| Compound | System | Method | Remark | Decadic logarithm of the precursor uptake rate on Mo(110) divided by that on OH-terminated cristobalite SiO2 at 150 °C | Decadic logarithm of the precursor uptake rate on Mo(110) divided by that on OH-terminated cristobalite SiO2 at 250 °C | Decadic logarithm of the precursor uptake rate on Mo(110) divided by that on OH-terminated cristobalite SiO2 at 350 °C |
|---|---|---|---|---|---|---|
| bare Mo(110) versus α-cristobalite SiO2(101) with 4.9 single silanols per nm² | initial uptake of Mo(CO)6 with no inhibitor, precursor partial pressure 10 Pa | transition-state theory on r²SCAN+rVV10 (no better than guessing on published processes) | this method missed its lab check on sticking probabilities; first steps on ideal surfaces, not a film's selectivity; this approach missed its lab check on selectivity; uptake on Mo(110) may be too high | 13.9 | 11.9 | 10.6 |